Simulation summary

We ran HSE06 ΔSCF on r2SCAN geometries on an O atom (of a hydroxyl; neighbours Ga at 1.88 Å (which has 3 O), In at 2.21 Å (6 O); H at 0.964 Å; 0.96 Å from the defect) at an O vacancy holding two H (charge +2; as one H on metal and a hydroxyl; the missing O was bonded to 1 In, 1 Ga and 1 Zn; nearest metals Ga at 1.8 Å, In at 2.1 Å, Zn at 2.6 Å, Ga at 3.1 Å and Zn at 3.8 Å) in low-density amorphous InGaZnO4 (4.75 g/cm³) (remark: a learned potential made the glass; without the cell's charged background, about 0.2 eV higher per unit of positive charge) and found that its O 1s binding energy relative to the average for oxygen in the defect-free film is 2.41 eV.